Crystal; Space group; Method; Result; observed
β-ruthenium tetraphosphide; -; HSEsol; calculated band gap 1.9 eV; band gap = 0.64 eV (h, triclinic, powder, 400 to 550 K, thermal gap, twice the resistivity activation energy, resistivity vs temperature)
AuBe5-type ZrNi5; No. 216; r²SCAN; "longitudinal sound speed 6.13 km s⁻¹; shear-wave speed 3.35 km s⁻¹; Debye temperature (ΘD) 482 K"; Debye temperature = 485 K (AuBe5 type)